crystal; system; theory; remark; result
BuOH adsorbed on amorphous SiO2 with 4.1 Si-CH3 per nm²; associative (non-dissociative) adsorption at 0.69 nm⁻²; r2SCAN+rVV10; one small patch, and a learned potential made the glass; "deformation energy of the surface 0.02 eV; deformation energy of the adsorbate 0.01 eV; interaction energy of the deformed adsorbate and surface -0.63 eV; nonlocal dispersion term of the adsorption energy -0.39 eV"
Si-I; nitrogen–nitrogen complex (N_Si–N_Si), charge 0, D3d symmetry, local vibrational mode: the highest of 2, shared by the defect's N and N, 2-fold degenerate; DFT (r2SCAN); -; isotope shift of the harmonic wavenumber (¹⁵N in place of ¹⁴N at both of the defect's N) -18.0 cm-1